Calculated properties

Q: What does r2SCAN+rVV10 give for ordered Sn0.5Si0.5Ge4C [Cm] (+1.6% biaxial (010) strain at constant perpendicular cell length)?
A: The electronic density of states near the Fermi level (within about 0.4 eV) is 0.084 states/eV per atom.

Task: estimate the DFT (PBEsol) result for LaMnZn2 [P4/mmm] (under biaxial strain of -2.25% in the (001) plane).
Answer: length of lattice vector a 3.135 Å, c 7.306 Å, crystal density 7.504 g/cm3, mean distance to the closest neighbouring atom 2.731 Å, minimum first-shell coordination distance d_min of Zn 2.596 Å and longest Zn bond length in the first coordination shell 2.700 Å